Computed values

According to r²SCAN+D3(BJ)-ATM, BaI₂O₄ (space group No. 68) (remark: doubtful) has an average electronic part of the relative permittivity of 4.055 and a n_avg (long-wavelength limit, mean over directions) of 2.014.

According to DFT-PBEsol, MgS₃Si (space group No. 148) has an average electronic part of the relative permittivity of 7.432 and a n_avg (long-wavelength limit, mean over directions) of 2.726.

At the DFT-r2SCAN level, GeGa2O4 (space group Ama2) shows an average electronic part of the relative permittivity of 3.552 and a n_avg (long-wavelength limit, mean over directions) of 1.885.

At the r²SCAN+D3(BJ)-ATM level, P₃Rb (space group No. 140) shows an average electronic part of the relative permittivity of 4.775 and a n_avg (long-wavelength limit, mean over directions) of 2.185.

According to DFT-r2SCAN, PS₂SeTeTl (space group No. 1) (remark: doubtful) has an average electronic part of the relative permittivity of 8.374 and a n_avg (long-wavelength limit, mean over directions) of 2.894.

According to r²SCAN+D4, Ag2AlGaS3Te (space group P1) has an average electronic part of the relative permittivity of 6.455 and a n_avg (long-wavelength limit, mean over directions) of 2.541.

At the DFT-PBEsol level, AuCsKP (space group No. 11) (remark: doubtful) shows an average electronic part of the relative permittivity of 7.293 and a n_avg (long-wavelength limit, mean over directions) of 2.701.

At the DFT-PBEsol level, F₅KNaORbTi (space group No. 44) shows an average electronic part of the relative permittivity of 2.377 and a n_avg (long-wavelength limit, mean over directions) of 1.542.